aluminum nitride (AlN), pair made of a Ti-for-Al substitution and a Zr-for-Al substitution, charge +1, spin 1/2, about Cs symmetry, nucleus: Al with 4 N at 1.86 to 1.90 Å, 3.23 Å from the atom with the most spin, mean of 2 alike / PBEsol on HSE06 geometries (remark: the isotropic part lacks core polarization) / isotropic ²⁷Al hyperfine coupling a 7.01 MHz / axial ²⁷Al hyperfine coupling b (A∥ = a + 2b) 1.00 MHz